compound	symmetry	method	total (electronic + ionic) dielectric constant
rhombohedral CaHPZn	#166	PBEsol	14.7
MgLi2SiSe4	I-42m	PBEsol	7.5
AlBN2	P3m1	PBEsol	10.3
cubic PoRa	#225	PBEsol	13.5